Simulation summary

## Nb2Fe3Co (R-3m)
PBEsol+DMFT results
largest long-lived d-shell local moment in the paramagnetic state: 0.898 μB
largest instantaneous d-shell magnetic moment: 2.034 μB